Crystal, Functional, Remark, Result
isolated Cu_ad on Rh(111) with a 1/4 ML S adlayer, PBEsol, the added element's arrangement is assumed, "shortest distance to an S atom at the transition state of the lowest-barrier hop 2.17 Å; adatom z coordinate at the saddle point of the easiest hop, with the clean surface's topmost atom at z = 0 0.36 Å; atoms-in-molecules (AIM) charge at the saddle point of the minimum-barrier hop 0.35 e; adatom spin moment magnitude (Hirshfeld) at the lowest-barrier hopping saddle point 0.00 μB"
a single N adatom on monolayer MoS2, r2SCAN+rVV10, "the adatom is metastable, as it's lower once it enters or rearranges the surface", closest S separation at the energetically most favourable adsorption site 1.53 Å; height above the topmost atom of the clean surface at the most stable adsorption site 1.50 Å; q_Bader at the most stable adsorption site -1.04 e; Hirshfeld spin moment (absolute value) of the adsorbed atom at its global-minimum adsorption site 0.64 μB
single adatom of W on a one-layer-thick WS2 sheet, r2SCAN+rVV10, -, "shortest distance to an S atom at the transition state of the lowest-barrier hop 2.53 Å; adatom z coordinate at the saddle point of the easiest hop, with the clean surface's topmost atom at z = 0 1.97 Å; atoms-in-molecules (AIM) charge at the saddle point of the minimum-barrier hop 0.45 e; adatom spin moment magnitude (Hirshfeld) at the lowest-barrier hopping saddle point 4.77 μB"
a single Ru adatom on monolayer 1T-SnS2, r2SCAN+rVV10, functionals disagree on its spin, closest S separation at the energetically most favourable adsorption site 2.29 Å; height above the topmost atom of the clean surface at the most stable adsorption site 0.32 Å; q_Bader at the most stable adsorption site 0.36 e; Hirshfeld spin moment (absolute value) of the adsorbed atom at its global-minimum adsorption site 1.16 μB